Simulation summary

orthorhombic WTaSi2C4 (P2221), 2 + 2 superlattice by GGA-PBEsol -> mean distance from Ta to its 4 nearest neighbours 2.083 Å
rutile HfO2 by GGA-PBEsol -> density 9.444 g/cm³, mean distance to the nearest neighbour 2.076 Å, lattice constant a 4.811 Å, lattice constant c 3.198 Å, mean distance from Hf to its 6 nearest neighbours 2.077 Å; vs experiment: HfO2 (phase not stated): density 10.2 g/cm³
MnCoPt2Pd2Ni2 (Pmmm), 2 + 2 superlattice by vdW-DF2 -> density of states within about 0.4 eV of the Fermi level 1.080 states/eV per atom, spin polarisation near the Fermi level -40.02 %, largest spin moment on one atom 3.676 μB
GaS, sheet, two layers, turned 180°, S over S by HSEsol -> ionization energy 6.65 eV
trigonal VWSe2Te2 (P3m1) by r²SCAN -> net moment 0.16 μB/atom
trigonal SnZrS4 (P3m1) by DFT-LDA -> hole mass (harmonic mean over directions) 0.707 m_e
orthorhombic ordered GaSb0.5As0.5 (Pmn21), 4 + 4 superlattice by GGA-PBE -> volume 26.9 Å³/atom
orthorhombic AgMgLi2 (Pmma), 2 + 2 superlattice by SevenNet-0 (machine-learned potential) -> shear modulus (Hill average) 11.00 GPa, Young's modulus (Hill average) 29.58 GPa, Poisson's ratio (Hill average) 0.344, longitudinal speed of sound in a polycrystal 3.711 km/s, transverse speed of sound in a polycrystal 1.810 km/s, elastic Debye temperature 230.8 K
BiSbSe3, sheet, two layers, parallel, Se over Sb by HSE06+D3(BJ) -> calculated band gap 0.80 eV
rhombohedral PbSnPt3TeS (R3m), 2 + 2 superlattice by GGA-PBE -> energy of formation -0.28 eV/atom
orthorhombic CsO (Immm) by GGA-PBEsol -> calculated band gap 1.71 eV
tetragonal ordered Cd0.5Zn0.5Se (P-4m2) by GGA-PBE -> lattice constant a 4.197 Å, lattice constant c 6.016 Å, density 5.260 g/cm³, mean distance to the nearest neighbour 2.544 Å, mean distance from Se to its 4 nearest neighbours 2.584 Å
Sb2SeTe2, sheet, two layers, parallel, Te over Te by PBE+D3(BJ) -> binding energy of the two layers 0.451 J/m²
BiSbSTe2, sheet, two layers, parallel, Te over Sb by r²SCAN+D3(BJ) -> lattice constant a 4.192 Å, mean distance to the nearest neighbour 2.924 Å, height between the outermost atoms 17.46 Å, spacing of the two layers' centres 10.26 Å
orthorhombic Ni6MoNb (Pmm2), 1 + 1 superlattice by GGA-PBE -> density 9.264 g/cm³, mean distance to the nearest neighbour 2.508 Å, lattice constant a 4.248 Å, lattice constant b 5.069 Å, lattice constant c 4.504 Å, mean distance from Nb to its 12 nearest neighbours 2.596 Å
TiSeTe, sheet by DFT-LDA (remark: doubtful) -> work function 5.00 eV
MoSe2, sheet by PBE+D3(BJ) -> electron affinity 3.72 eV
CdI2, sheet, two layers, turned 180°, I over a deeper I by PBE+D3(BJ) -> lattice constant a 4.241 Å, mean distance to the nearest neighbour 3.003 Å, height between the outermost atoms 10.35 Å, spacing of the two layers' centres 6.865 Å
Sr2Ca2As2O (Cmm2), 2 + 2 superlattice by GGA-PBEsol -> volume 24.6 Å³/atom
triclinic ordered Mg0.5Zn0.5SiS3 (P1), 1 + 1 superlattice by GGA-PBE -> hole mass (harmonic mean over directions) 1.587 m_e
ZnSnSe2, sheet by PET-OMAD-S+D3(BJ) (machine-learned potential) -> energy of formation -0.24 eV/atom
tetragonal Cu2NiCo (P4mm) by EAM (force field) -> elastic constant C44 92.94 GPa, Poisson's ratio (Hill average) 0.298, longitudinal speed of sound in a polycrystal 5.005 km/s, transverse speed of sound in a polycrystal 2.685 km/s, elastic Debye temperature 396.2 K
TiCrN2 (P4/nmm), 2 + 2 superlattice by GGA-PBEsol (remark: not the ground state) -> net moment 0.57 μB/atom
hexagonal Au2PtPd (P-6m2), 2 + 2 superlattice by DFT-LDA -> density of states within about 0.4 eV of the Fermi level 0.635 states/eV per atom
Fe2NiPtB4 (Pm), 2 + 2 superlattice by GGA-PBEsol -> density 10.09 g/cm³, mean distance to the nearest neighbour 1.968 Å, lattice constant a 3.970 Å, lattice constant b 3.096 Å, lattice constant c 10.95 Å, β of the conventional cell 90.02 °
Bi2Se3, sheet by PBE+D4 -> energy of formation -0.33 eV/atom
orthorhombic ordered Hf0.25Ti0.25Zr0.5N (Pmm2), 1 + 1 superlattice by GGA-PBE -> volume 11.5 Å³/atom
In2SeS, sheet, two layers, turned 180°, Se over S by PBE+D2 -> calculated band gap 1.31 eV
PbSe, sheet, two layers, parallel, Pb over a hollow by rev-vdW-DF2 (remark: doubtful) -> ionization energy 6.14 eV
TaNbS2F4 (P4/mmm), 1 + 1 superlattice by PET-MAD-S 1.6 (machine-learned potential) -> energy of formation -2.24 eV/atom
rhombohedral W3Ta (R-3m) by revTPSS -> density of states within about 0.4 eV of the Fermi level 0.398 states/eV per atom
SnSe2, sheet, two layers, parallel, Se over a deeper Se by HSE06@PBE -> calculated band gap 1.24 eV